First-principles data

At the r2SCAN level, O3-NaTiS2 (R-3m) shows a free-carrier plasma frequency of 1.66 eV, a root-mean-square Fermi velocity of 2.74 ×10⁵ m/s, an interconnect figure of merit ρλ of 50.2 ×10⁻¹⁶ Ω m², a lowest free-carrier plasma energy of 0.06 eV, a highest plasma frequency ω$_{p}$ in any direction of 2.03 eV and a product of resistivity and electron mean free path along the most favourable axis of 33.5 ×10⁻¹⁶ Ω m².
According to r2SCAN, CaAg$_{2}$Au (P2$_{1}$/c) has a free-carrier plasma frequency of 4.04 eV, a root-mean-square Fermi velocity of 6.47 ×10⁵ m/s, an interconnect figure of merit ρλ of 20.4 ×10⁻¹⁶ Ω m², a lowest free-carrier plasma energy of 3.46 eV, a highest plasma frequency ω$_{p}$ in any direction of 4.75 eV and a product of resistivity and electron mean free path along the most favourable axis of 14.9 ×10⁻¹⁶ Ω m².
At the r2SCAN level, Nb4Rh5Ga (Pmmm) shows a free-carrier plasma frequency of 5.54 eV, a root-mean-square Fermi velocity of 5.08 ×10⁵ m/s, an interconnect figure of merit ρλ of 8.76 ×10⁻¹⁶ Ω m², a lowest free-carrier plasma energy of 3.82 eV, a highest plasma frequency ω$_{p}$ in any direction of 6.59 eV and a product of resistivity and electron mean free path along the most favourable axis of 6.37 ×10⁻¹⁶ Ω m².
According to r2SCAN, CeAuPb (P6$_{3}$/mmc) has a free-carrier plasma frequency of 1.71 eV, a root-mean-square Fermi velocity of 2.98 ×10⁵ m/s, an interconnect figure of merit ρλ of 57.1 ×10⁻¹⁶ Ω m², a lowest free-carrier plasma energy of 1.27 eV, a highest plasma frequency ω$_{p}$ in any direction of 1.89 eV and a product of resistivity and electron mean free path along the most favourable axis of 48.9 ×10⁻¹⁶ Ω m².
At the r2SCAN level, Mg$_{6}$Rh$_{5}$Au (Cmmm) shows a free-carrier plasma frequency of 5.33 eV, a root-mean-square Fermi velocity of 6.28 ×10⁵ m/s, an interconnect figure of merit ρλ of 11.7 ×10⁻¹⁶ Ω m², a lowest free-carrier plasma energy of 4.94 eV, a highest plasma frequency ω$_{p}$ in any direction of 5.74 eV and a product of resistivity and electron mean free path along the most favourable axis of 10.5 ×10⁻¹⁶ Ω m².
At the r2SCAN level, ScIrGe (P-62m) shows a free-carrier plasma frequency of 4.34 eV, a root-mean-square Fermi velocity of 6.48 ×10⁵ m/s, an interconnect figure of merit ρλ of 18.0 ×10⁻¹⁶ Ω m², a lowest free-carrier plasma energy of 1.84 eV, a highest plasma frequency ω$_{p}$ in any direction of 7.05 eV and a product of resistivity and electron mean free path along the most favourable axis of 7.19 ×10⁻¹⁶ Ω m².
At the r2SCAN+U level, Cu3MgCr4O12 (Im-3) shows a free-carrier plasma frequency of 1.26 eV, a root-mean-square Fermi velocity of 0.99 ×10⁵ m/s and an interconnect figure of merit ρλ of 32.9 ×10⁻¹⁶ Ω m².
At the r2SCAN level, TaNiRhPd (Pmmm) shows a free-carrier plasma frequency of 2.95 eV, a root-mean-square Fermi velocity of 5.86 ×10⁵ m/s, an interconnect figure of merit ρλ of 37.7 ×10⁻¹⁶ Ω m², a lowest free-carrier plasma energy of 2.81 eV, a highest plasma frequency ω$_{p}$ in any direction of 3.16 eV and a product of resistivity and electron mean free path along the most favourable axis of 34.9 ×10⁻¹⁶ Ω m².
According to r2SCAN, W$_{6}$Mo$_{2}$Cr (Fmmm) has a free-carrier plasma frequency of 6.86 eV, a root-mean-square Fermi velocity of 7.92 ×10⁵ m/s, an interconnect figure of merit ρλ of 8.78 ×10⁻¹⁶ Ω m², a lowest free-carrier plasma energy of 6.49 eV, a highest plasma frequency ω$_{p}$ in any direction of 7.14 eV and a product of resistivity and electron mean free path along the most favourable axis of 7.80 ×10⁻¹⁶ Ω m².
According to r2SCAN, ZrPd12Al3 (P4/mmm) has a free-carrier plasma frequency of 3.58 eV, a root-mean-square Fermi velocity of 3.42 ×10⁵ m/s, an interconnect figure of merit ρλ of 15.6 ×10⁻¹⁶ Ω m², a lowest free-carrier plasma energy of 2.47 eV, a highest plasma frequency ω$_{p}$ in any direction of 4.03 eV and a product of resistivity and electron mean free path along the most favourable axis of 13.1 ×10⁻¹⁶ Ω m².
At the r2SCAN level, Sr2Pd4ZnSb3 (P-4m2) shows a free-carrier plasma frequency of 4.19 eV, a root-mean-square Fermi velocity of 5.99 ×10⁵ m/s, an interconnect figure of merit ρλ of 17.7 ×10⁻¹⁶ Ω m², a lowest free-carrier plasma energy of 3.15 eV, a highest plasma frequency ω$_{p}$ in any direction of 4.62 eV and a product of resistivity and electron mean free path along the most favourable axis of 14.5 ×10⁻¹⁶ Ω m².
At the r2SCAN level, Y$_{2}$Rh$_{4}$GaGe$_{3}$ (P-4m2) shows a free-carrier plasma frequency of 4.06 eV, a root-mean-square Fermi velocity of 4.08 ×10⁵ m/s, an interconnect figure of merit ρλ of 13.5 ×10⁻¹⁶ Ω m², a lowest free-carrier plasma energy of 2.84 eV, a highest plasma frequency ω$_{p}$ in any direction of 4.54 eV and a product of resistivity and electron mean free path along the most favourable axis of 11.1 ×10⁻¹⁶ Ω m².